Calculated properties

r2SCAN+SOC run on Nb8Au(100) surface in #139, 4.8 Å thick film finished: mean density of states in a window of roughly ±0.2 eV centred on EF = 0.814 states/eV per atom